orthorhombic Y2TaCo2 (space group Immm), under biaxial strain of -3% in the (001) plane
functional: r2SCAN meta-GGA
cell parameter a: 3.697 Å
unit-cell edge length b: 5.320 Å
c-axis lattice parameter: 9.446 Å
density: 8.521 g/cm3
mean nearest-neighbour distance: 2.529 Å
shortest center-to-vertex distance in the Ta coordination polyhedron: 2.415 Å

Fe5Co5PtNi (space group Imm2), -1% biaxial strain in the (001) plane
functional: DFT (PBEsol)
cell parameter a: 3.870 Å
unit-cell edge length b: 3.873 Å
c-axis lattice parameter: 18.05 Å
density: 10.16 g/cm3
mean nearest-neighbour distance: 2.415 Å
shortest center-to-vertex distance in the Pt coordination polyhedron: 2.548 Å